Task: estimate the DFT (PBEsol) result for the V-W compound V$_3$W (P4/mmm, tetragonal).
Answer: (ρλ)_ab 4.382 10⁻¹⁶ Ω m² and ρλ figure of merit for c-axis transport 4.168 10⁻¹⁶ Ω m²

Q: What does DFT (PBEsol) give for L11 PdAg (R-3m)?
A: The (ρλ)_ab is 7.572 10⁻¹⁶ Ω m² and the ρλ figure of merit for c-axis transport is 13.27 10⁻¹⁶ Ω m².

Task: estimate the DFT (PBEsol) result for ordered Mg$_{0.5}$Zn$_{0.5}$Pt (P4/mmm, tetragonal).
Answer: (ρλ)_ab 14.21 10⁻¹⁶ Ω m², ρλ figure of merit for c-axis transport 9.644 10⁻¹⁶ Ω m², Hill-averaged Poisson ratio 0.314, polycrystalline longitudinal sound velocity 4.381 km s⁻¹, speed of sound (shear waves, polycrystal) 2.280 km s⁻¹ and Debye temperature Θ$_D$ from the average sound velocity 311.3 K

Q: What does DFT (PBEsol) give for ordered W$_{0.5}$Mo$_{0.5}$Pd$_2$ (P4/mmm, tetragonal)?
A: The (ρλ)_ab is 5.509 10⁻¹⁶ Ω m², the ρλ figure of merit for c-axis transport is 10.23 10⁻¹⁶ Ω m², the Hill-averaged Poisson ratio is 0.304, the polycrystalline longitudinal sound velocity is 5.354 km s⁻¹, the speed of sound (shear waves, polycrystal) is 2.841 km s⁻¹ and the Debye temperature Θ$_D$ from the average sound velocity is 386.0 K.

Q: What does DFT (LDA) give for In (I4/mmm, tetragonal) (+2% strain applied along the [001] axis)?
A: The (ρλ)_ab is 7.678 10⁻¹⁶ Ω m² and the ρλ figure of merit for c-axis transport is 7.456 10⁻¹⁶ Ω m².

Q: What does DFT (PBEsol) give for the barium magnesium copper silicide BaMgCu$_2$Si$_2$ (P-3m1, trigonal)?
A: The (ρλ)_ab is 12.00 10⁻¹⁶ Ω m², the Hill-averaged Poisson ratio is 0.236, the polycrystalline longitudinal sound velocity is 5.224 km s⁻¹, the speed of sound (shear waves, polycrystal) is 3.071 km s⁻¹ and the Debye temperature Θ$_D$ from the average sound velocity is 379.7 K.

Task: estimate the SOGGA result for the Pt-Zn-Ag compound PtZnAg$_2$ (P-6m2, hexagonal).
Answer: (ρλ)_ab 7.832 10⁻¹⁶ Ω m² and ρλ figure of merit for c-axis transport 16.21 10⁻¹⁶ Ω m²

Q: What does DFT (PBEsol) give for the Ta-Nb-Pt compound TaNb$_2$Pt$_3$ (P4/mmm, tetragonal)?
A: The (ρλ)_ab is 7.955 10⁻¹⁶ Ω m², the ρλ figure of merit for c-axis transport is 9.234 10⁻¹⁶ Ω m², the Hill-averaged Poisson ratio is 0.290, the polycrystalline longitudinal sound velocity is 5.098 km s⁻¹, the speed of sound (shear waves, polycrystal) is 2.771 km s⁻¹ and the Debye temperature Θ$_D$ from the average sound velocity is 366.3 K.

Task: estimate the DFT (PBEsol) result for MgY2Rh (P4/mmm).
Answer: (ρλ)_ab 11.82 10⁻¹⁶ Ω m², ρλ figure of merit for c-axis transport 14.91 10⁻¹⁶ Ω m², Hill-averaged Poisson ratio 0.333, polycrystalline longitudinal sound velocity 3.961 km s⁻¹, speed of sound (shear waves, polycrystal) 1.981 km s⁻¹ and Debye temperature Θ$_D$ from the average sound velocity 231.7 K

Task: estimate the mBEEF result for the niobium arsenide NbAs (P-6m2, hexagonal).
Answer: (ρλ)_ab 63.50 10⁻¹⁶ Ω m² and ρλ figure of merit for c-axis transport 35.52 10⁻¹⁶ Ω m²

Q: What does vdW-DF3-opt1 give for the V-Pd compound VPd (P4/mmm, tetragonal)?
A: The (ρλ)_ab is 6.869 10⁻¹⁶ Ω m² and the ρλ figure of merit for c-axis transport is 7.426 10⁻¹⁶ Ω m².

Task: estimate the DFT (r2SCAN) result for the Ba-Cu-Zn-In compound BaCuZnIn (R3m, rhombohedral).
Answer: (ρλ)_ab 14.05 10⁻¹⁶ Ω m² and ρλ figure of merit for c-axis transport 20.94 10⁻¹⁶ Ω m²

Q: What does r²SCAN+D3(BJ) give for the V-Sn compound V$_2$Sn (I4/mmm, tetragonal)?
A: The (ρλ)_ab is 12.80 10⁻¹⁶ Ω m² and the ρλ figure of merit for c-axis transport is 12.62 10⁻¹⁶ Ω m².

Q: What does DFT (r2SCAN) give for the lanthanum indium germanide La$_2$InGe (P4/mmm, tetragonal)?
A: The (ρλ)_ab is 17.91 10⁻¹⁶ Ω m² and the ρλ figure of merit for c-axis transport is 19.06 10⁻¹⁶ Ω m².

Task: estimate the DFT (PBEsol) result for the Au-Cu compound Au$_2$Cu$_3$ (R-3m, rhombohedral).
Answer: (ρλ)_ab 10.21 10⁻¹⁶ Ω m², ρλ figure of merit for c-axis transport 10.72 10⁻¹⁶ Ω m², Hill-averaged Poisson ratio 0.366, polycrystalline longitudinal sound velocity 3.985 km s⁻¹, speed of sound (shear waves, polycrystal) 1.831 km s⁻¹ and Debye temperature Θ$_D$ from the average sound velocity 251.4 K

Task: estimate the DFT (PBEsol) result for the Ta-Ti compound Ta$_3$Ti$_2$ (I4/mmm, tetragonal).
Answer: (ρλ)_ab 4.232 10⁻¹⁶ Ω m², ρλ figure of merit for c-axis transport 6.495 10⁻¹⁶ Ω m², Hill-averaged Poisson ratio 0.414, polycrystalline longitudinal sound velocity 4.019 km s⁻¹, speed of sound (shear waves, polycrystal) 1.539 km s⁻¹ and Debye temperature Θ$_D$ from the average sound velocity 201.8 K